At the MGGAC level, Ba3SrO4 (Cmmm) shows a calculated electronic band gap of 2.56 eV. At the LDA level, cubic PtW3 (Pm-3n) (constrained to the Nb3Pt lattice) shows a calculated electronic band gap of 0.00 eV.